SiH3(NiPr2)/Si(100)-(2×1)-Cl (one Cl bonded to each dimer atom), associative (non-dissociative) adsorption at 0.85 nm⁻² by RPBE-D3//r2SCAN+rVV10 (remark: not checked against measurements) → E_ads (negative for stable adsorption) -0.39 eV
NEt3 adsorbed on Ru(0001), with a quarter layer of O in hcp hollows (2×2), associative (non-dissociative) adsorption at 0.99 nm⁻² by r2SCAN+rVV10 (remark: not checked against measurements) → E_ads (negative for stable adsorption) -1.23 eV
MoOCl2 on Si-terminated h-MoSi2(10-11) by rev-vdW-DF2 (remark: this method missed its lab check) → adsorption energy (negative values indicate binding) -4.34 eV, E_form using solid Mo and HCl, H2O and H2 gases as references -3.26 eV
GaEt3 adsorbed on α-cristobalite SiO2(101) with 2.4 OSiMe3 and 2.4 OH per nm², associative (non-dissociative) adsorption at 0.61 nm⁻² by r2SCAN+rVV10 (remark: not checked against measurements; distant slab atoms move, so it may depend on the cell's size; one of several forms of this termination) → E_ads (negative for stable adsorption) -0.67 eV
CH2CHCHCH2 adsorbed on Si-terminated C54-TiSi2(111) by r2SCAN+rVV10//rev-vdW-DF2 (remark: the same calculation in rev-vdW-DF2 missed its lab check) → adsorption energy (negative values indicate binding) -1.35 eV, formation energy relative to CH4(g) and H2(g) 4.00 eV
adsorbed SiH2I2 on a bare monoclinic ZrO2 (-111) surface, associative (non-dissociative) adsorption at 0.75 nm⁻² by r2SCAN+rVV10 (remark: not checked against measurements; partly dissociated, with a bond stretched by over 18%; at best metastable, as a reacted form is lower in r2SCAN+rVV10) → E_ads (negative for stable adsorption) -1.95 eV
dicobalt hexacarbonyl tert-butylacetylene adsorbed on chlorinated monoclinic HfO2(-111), with 2.3 terminal Cl and 6.9 bridging Cl per nm², coverage 0.76 per nm², intact by HSE06-D3//r2SCAN+rVV10 (remark: not checked against measurements) → E_ads (negative for stable adsorption) -0.97 eV
AlMe2Cl adsorbed on β-Si3N4(0001) with 6.0 Cl and 6.0 NH per nm², associative (non-dissociative) adsorption at 0.67 nm⁻² by CCSD(T)-corrected RPA+rSE//r2SCAN+rVV10 (remark: not checked against measurements; counts from the monomer, though the vapour can be largely dimers; at best metastable, as a reacted form is lower in r2SCAN+rVV10) → E_ads (negative for stable adsorption) -0.40 eV
adsorbed AlCl on Cu(111) by optB88-vdW//rev-vdW-DF2 (remark: the same calculation in rev-vdW-DF2 missed its lab check) → adsorption energy (negative values indicate binding) -2.10 eV, E_form (ref. Al(s), HCl(g), H2(g)) -1.90 eV
MeOH adsorbed on bare TiN(111), ending in Ti, associative (non-dissociative) adsorption at 1.08 nm⁻² by r2SCAN+rVV10 (remark: this method missed its lab check; the slab's magnetism is unchecked; the slab's magnetism is probably much exaggerated; at best metastable, as a reacted form is lower in r2SCAN+rVV10) → E_ads (negative for stable adsorption) -1.05 eV
Si5H12 on hydroxylated α-Al2O3(0001) with 15.3 bridging OH per nm², associative (non-dissociative) adsorption at 0.73 nm⁻² by rev-vdW-DF2//r2SCAN+rVV10 (remark: not checked against measurements) → E_ads (negative for stable adsorption) -0.47 eV
EtSH adsorbed on bare β-Ga2O3(010), coverage 0.73 per nm², intact by r2SCAN+rVV10 (remark: not checked against measurements; the surface is metastable, as it has a lower form; at best metastable, as a reacted form is lower in r2SCAN+rVV10) → E_ads (negative for stable adsorption) -1.70 eV
CHF3 on unpassivated Cu2O(111), associative (non-dissociative) adsorption at 0.81 nm⁻² by r2SCAN+rVV10 (remark: not checked against measurements; the surface is metastable, as it has a lower form) → E_ads (negative for stable adsorption) -0.38 eV
SiHCl3/Ge(100)-(2×1)-H (one H bonded to each dimer atom), associative (non-dissociative) adsorption at 0.78 nm⁻² by rev-vdW-DF2//r2SCAN+rVV10 (remark: not checked against measurements) → E_ads (negative for stable adsorption) -0.27 eV
SiCl4 on a GaN(10-10) slab terminated by one OH per top Ga atom and one H per top N atom, associative (non-dissociative) adsorption at 1.01 nm⁻² by rev-vdW-DF2//r2SCAN+rVV10 (remark: not checked against measurements; at best metastable, as a reacted form is lower in r2SCAN+rVV10) → E_ads (negative for stable adsorption) -0.53 eV
Mo((CH3)3CN)2(N(CH3)2)2 adsorbed on Mo(110) precovered with 1.7 N(CH3)2 per nm², 1.75 nm² of surface per periodic cell by rev-vdW-DF2 (remark: this method missed its lab check on clean surfaces) → adsorption energy (negative values indicate binding) -4.08 eV, change in adsorbate binding energy from the clean surface (positive = weakened, negative = strengthened) 0.60 eV
CO adsorbed on Co/Si-terminated CoSi(100) precovered with 15.4 Si per nm², 1.17 nm² cell by rev-vdW-DF2 (remark: this method missed its lab check on clean surfaces) → adsorption energy (negative values indicate binding) -0.90 eV, change in adsorbate binding energy from the clean surface (positive = weakened, negative = strengthened) 1.19 eV
RhCl(CO)2 on the Al/Rh-terminated (110) surface of RhAl at an initial H coverage of 11.9 atoms nm⁻², 1.01 nm² of surface per periodic cell by rev-vdW-DF2 (remark: this method missed its lab check on clean surfaces) → adsorption energy (negative values indicate binding) -3.00 eV
WI3 on tetragonal WSi2(112) with Si termination by RPBE//rev-vdW-DF2 (remark: the same calculation in rev-vdW-DF2 missed its lab check) → adsorption energy (negative values indicate binding) -4.44 eV, E_form (ref. W(s), HI(g), H2(g)) -3.05 eV
W(CO)6 adsorbed on hydroxylated hexagonal La2O3(0001), with 10.0 OH per nm², coverage 0.83 per nm², intact by HSE06-D3//r2SCAN+rVV10 (remark: not checked against measurements; one of several forms of this termination; the surface is metastable, as it has a lower form; a bond of the surface opens) → E_ads (negative for stable adsorption) -1.79 eV
I2 adsorbed on Si-terminated IrSi(011) (axes b < a < c) by RPBE//rev-vdW-DF2 (remark: the same calculation in rev-vdW-DF2 missed its lab check; some starts fell apart, so it may be short-lived) → adsorption energy (negative values indicate binding) -0.56 eV, formation energy relative to HI(g) and H2(g) -0.49 eV
HF adsorbed on diamond(100)-(2×1), with one H on each dimer atom, coverage 0.99 per nm², intact by rev-vdW-DF2//r2SCAN+rVV10 (remark: not checked against measurements) → E_ads (negative for stable adsorption) -0.09 eV
adsorbed SiCl2F2 on Si-terminated Mo3Si(110) by rev-vdW-DF2 (remark: this method missed its lab check) → adsorption energy (negative values indicate binding) -0.35 eV, E_form using HF, SiH4, HCl and H2 gases as references -4.48 eV
Rh(111) with adsorbed cyclo-C(CH2CH3)CH2CH2CH2CH by rev-vdW-DF2 (remark: this method missed its lab check) → adsorption energy (negative values indicate binding) -1.43 eV, formation energy relative to CH4(g) and H2(g) 4.45 eV
adsorbed CH3OH on Si-terminated TaSi2(10-12) by rev-vdW-DF2 (remark: this method missed its lab check) → adsorption energy (negative values indicate binding) -0.59 eV, reaction energy to form it from the gases CH4, H2O and H2 0.58 eV
HfCl4 adsorbed on GaAs(100)-(2×2), ending in As-S pairs, associative (non-dissociative) adsorption at 0.78 nm⁻² by RPBE-D3//r2SCAN+rVV10 (remark: not checked against measurements) → E_ads (negative for stable adsorption) -0.83 eV